Simulation summary

At the DD-PBE0 on r2SCAN geometries level, an interstitial K in organosilicate glass (SiCOH), CH3/Si = 1/3 (Fermi level at mid-gap) (remark: not checked against measurements; the glass is a bond-switching model) shows a ground-state charge state of 1 e.
At the r2SCAN+rVV10 on r2SCAN geometries level, amorphous La2Si2O7 with one added Li atom (Fermi level at mid-gap) (remark: not checked against measurements; a learned potential made the glass) shows a ground-state charge state of 1 e.
At the HSE06 on r2SCAN geometries level, Mg on Si's site at the Lomer edge dislocation in Si in Fd-3m (Burgers vector 1/2⟨110⟩, line along ⟨110⟩, glide plane (001), core structure: 5/7 ring, one defect per 15.4 Å of line) (remark: not checked against measurements; the crystal between the cell's cores is strongly sheared) shows an equilibrium charge state q at the dislocation core for E_F = E_VBM + E_g/2 of -1 e, a most stable charge state in the bulk with the Fermi level at mid-gap of -1 e, a Fermi level above the bulk VBM at which the defect at the core changes between charge states -1 and -2 of 0.66 eV, a charge transition level ε(+1/0) in the bulk, relative to the VBM of 0.24 eV, a charge transition level ε(0/-1) in the bulk, relative to the VBM of 0.45 eV and a charge transition level ε(-1/-2) in the bulk, relative to the VBM of 0.81 eV.
At the HSE06 on r2SCAN geometries level, H_i at the ⟨c⟩ screw threading dislocation core in gallium mononitride (GaN) in P63mc, #186 (Burgers vector [0001], line along [0001], lowest core structure found, one defect per 10.4 Å of line) (remark: not checked against measurements) shows an equilibrium charge state q at the dislocation core for E_F = E_VBM + E_g/2 of 1 e, a most stable charge state in the bulk with the Fermi level at mid-gap of 1 e, a Fermi level above the bulk VBM at which the defect at the core changes between charge states +1 and -1 of 2.16 eV and a charge transition level ε(+1/-1) in the bulk, relative to the VBM of 2.83 eV.
According to HSE06 on r2SCAN geometries, an extra Mg atom in amorphous Al2O3 (Fermi level at mid-gap) (remark: not checked against measurements; a learned potential made the glass) has a ground-state charge state of 2 e.
At the DD-PBE0 on r2SCAN geometries level, amorphous Si3N4 with one added Rb atom (Fermi level at mid-gap) (remark: not checked against measurements; a learned potential made the glass; the guest binds to a flaw of the glass in some cells) shows a ground-state charge state of 1 e.
According to PBEsol on r2SCAN geometries, an additional Sn atom in organosilicate glass (SiCOH) with a 25% fraction of CH2 bridging groups (Fermi level at mid-gap) (remark: not checked against measurements; the glass is a bond-switching model; no lower charge was tried) has a ground-state charge state of 0.00 e.
At the DFT (r2SCAN) level, amorphous LaAlO3 with one added Zn atom (Fermi level at mid-gap) (remark: not checked against measurements; a learned potential made the glass) shows a ground-state charge state of 2 e.
According to DD-PBE0 on r2SCAN geometries, an extra Al atom in amorphous ZnSnO3 (Fermi level at mid-gap) (remark: not checked against measurements; a learned potential made the glass) has a ground-state charge state of 3 e.
At the DD-PBE0 on r2SCAN geometries level, an extra Sn atom in amorphous sp²-bonded BN (Fermi level at mid-gap) (remark: not checked against measurements; the glass is a bond-switching model; no lower charge was tried; this method may prefer other sites) shows a ground-state charge state of 2 e.
At the DD-PBE0 on r2SCAN geometries level, an extra Na atom in amorphous SiO2 (Fermi level at mid-gap) (remark: not checked against measurements; a learned potential made the glass) shows a ground-state charge state of 1 e.
At the PBEsol on r2SCAN geometries level, an extra In atom in hydrogenated amorphous silicon nitride (SiN:H) with 20% H (Fermi level at mid-gap) (remark: not checked against measurements; the glass is a bond-switching model; the guest binds to a flaw of the glass in some cells) shows a ground-state charge state of 1 e.
At the DD-PBE0 on r2SCAN geometries level, an extra lithium atom in organosilicate glass (SiCOH) in which every Si bears one methyl group (Fermi level at mid-gap) (remark: not checked against measurements; the glass is a bond-switching model) shows a ground-state charge state of 1 e.
According to DD-PBE0 on r2SCAN geometries, an Tl-atom interstitial in amorphous SiCN:H film material with hydrogen concentration of 39 at.% (Fermi level at mid-gap) (remark: not checked against measurements; the glass is a bond-switching model) has a ground-state charge state of 1 e.
According to HSE06 on r2SCAN geometries, an extra Mg atom in amorphous MgSiO3 (Fermi level at mid-gap) (remark: not checked against measurements; a learned potential made the glass) has a ground-state charge state of 2 e.
At the DD-PBE0 on r2SCAN geometries level, amorphous GeO2 with one added Mo atom (Fermi level at mid-gap) (remark: not checked against measurements; a learned potential made the glass; a higher charge may be more stable; this method may prefer other sites) shows a ground-state charge state of 2 e.
At the PBEsol on r2SCAN geometries level, an extra Sc atom in amorphous Al2O3 (Fermi level at mid-gap) (remark: not checked against measurements; a learned potential made the glass) shows a ground-state charge state of 3 e.
According to HSE06 on r2SCAN geometries, a vacant C site at the C-core 90° Shockley partial on the (0001) plane of carborundum (SiC) in P63mc, #186 (4H polytype, Burgers vector 1/3⟨1-100⟩, line along ⟨11-20⟩, glide plane (0001), core structure: glide set, with the double-period reconstruction, one defect per 12.3 Å of line) (remark: not checked against measurements) has an equilibrium charge state q at the dislocation core for E_F = E_VBM + E_g/2 of 0.00 e, a most stable charge state in the bulk with the Fermi level at mid-gap of 2 e, a Fermi level above the bulk VBM at which the defect at the core changes between charge states +2 and +1 of 0.63 eV, a Fermi level above the bulk VBM at which the defect at the core changes between charge states +1 and 0 of 0.69 eV, a Fermi level above the bulk VBM at which the defect at the core changes between charge states 0 and -2 of 2.49 eV and a charge transition level ε(+2/+1) in the bulk, relative to the VBM of 1.67 eV.
According to HSE06 on r2SCAN geometries, the N vacancy at the threading screw (c-type) dislocation in AlN in P63mc (Burgers vector [0001], line along [0001], lowest core structure found, one defect per 10.0 Å of line) (remark: not checked against measurements) has an equilibrium charge state q at the dislocation core for E_F = E_VBM + E_g/2 of 1 e, a most stable charge state in the bulk with the Fermi level at mid-gap of 1 e, a Fermi level above the bulk VBM at which the defect at the core changes between charge states +1 and 0 of 3.30 eV, a Fermi level above the bulk VBM at which the defect at the core changes between charge states 0 and -1 of 3.34 eV, a charge transition level ε(+3/+2) in the bulk, relative to the VBM of 0.79 eV and a charge transition level ε(+2/+1) in the bulk, relative to the VBM of 0.89 eV.
At the PBEsol on r2SCAN geometries level, amorphous SiO2 with one added V atom (Fermi level at mid-gap) (remark: not checked against measurements; a learned potential made the glass) shows a ground-state charge state of 1 e.
At the DFT (r2SCAN) level, an extra Rh atom in amorphous InGaZnO4 (Fermi level at mid-gap) (remark: not checked against measurements; a learned potential made the glass) shows a ground-state charge state of 3 e.
According to DD-PBE0 on r2SCAN geometries, an interstitial Mo in organosilicate glass (SiCOH), CH3/Si = 1/3 (Fermi level at mid-gap) (remark: not checked against measurements; the glass is a bond-switching model; a higher charge may be more stable) has a ground-state charge state of 1 e.
According to HSE06 on r2SCAN geometries, cobalt replacing germanium at the Shockley partial of 90° character in germanium (Ge) in Fd-3m, #227 (Burgers vector 1/6⟨112⟩, line along ⟨110⟩, glide plane (111), core structure: glide set, with the double-period reconstruction, one defect per 16.1 Å of line) (remark: not checked against measurements; an electronic state is unsure) has an equilibrium charge state q at the dislocation core for E_F = E_VBM + E_g/2 of -1 e, a most stable charge state in the bulk with the Fermi level at mid-gap of -2 e, a charge transition level ε(0/-1) in the bulk, relative to the VBM of 0.11 eV and a charge transition level ε(-1/-2) in the bulk, relative to the VBM of 0.25 eV.
According to HSE06 on r2SCAN geometries, an extra Sn atom in amorphous Al2O3 (Fermi level at mid-gap) (remark: not checked against measurements; a learned potential made the glass) has a ground-state charge state of 2 e.
According to DFT (r2SCAN), amorphous Hf2Si2O5N2 with one added Cu atom (Fermi level at mid-gap) (remark: not checked against measurements; a learned potential made the glass) has a ground-state charge state of 1 e.
At the HSE06 on r2SCAN geometries level, amorphous InGaZnO4 with one added Ba atom (Fermi level at mid-gap) (remark: not checked against measurements; a learned potential made the glass) shows a ground-state charge state of 2 e.
According to PBEsol on r2SCAN geometries, amorphous TeO2 with one added Al atom (Fermi level at mid-gap) (remark: not checked against measurements; a learned potential made the glass) has a ground-state charge state of 3 e.
According to HSE06 on r2SCAN geometries, Li interstitial at the In-core Lomer dislocation in indium monophosphide (InP) in F-43m, #216 (Burgers vector 1/2⟨110⟩, line along ⟨110⟩, glide plane (001), core structure: 5/7 ring, one defect per 16.7 Å of line) (remark: not checked against measurements; the crystal between the cell's cores is strongly sheared) has an equilibrium charge state q at the dislocation core for E_F = E_VBM + E_g/2 of 1 e and a most stable charge state in the bulk with the Fermi level at mid-gap of 1 e.
At the DFT (r2SCAN) level, amorphous TiO2 with one added La atom (Fermi level at mid-gap) (remark: not checked against measurements; a learned potential made the glass) shows a ground-state charge state of 3 e.
According to HSE06 on r2SCAN geometries, Y dissolved interstitially in low-k organosilicate glass (SiCOH) with two CH3 groups for every three Si (Fermi level at mid-gap) (remark: not checked against measurements; the glass is a bond-switching model; a higher charge may be more stable) has a ground-state charge state of 1 e.
According to PBEsol on r2SCAN geometries, amorphous Y2O3 with one added Na atom (Fermi level at mid-gap) (remark: not checked against measurements; a learned potential made the glass) has a ground-state charge state of 1 e.
At the DFT (r2SCAN) level, an extra Cu atom in borosilicate glass with four B to 15 Si (Fermi level at mid-gap) (remark: not checked against measurements; the glass is a bond-switching model) shows a ground-state charge state of 1 e.